amorphous phase of InGaZnO4 (3 K/ps quench), O atom (bonded to 2 In and 1 Ga; to 2 In, 1 Ga and 1 Zn without the defect; 2.77 Å from the defect) at an O vacancy (charge +2; the missing O was bonded to 3 In; nearest metals In at 1.9 Å, In at 2.3 Å, In at 2.3 Å, Ga at 3.0 Å and Ga at 3.5 Å) / HSE06 on r2SCAN geometries (remark: such values missed their lab check; a learned potential made the glass) / C_Q(¹⁷O): 4.21 MHz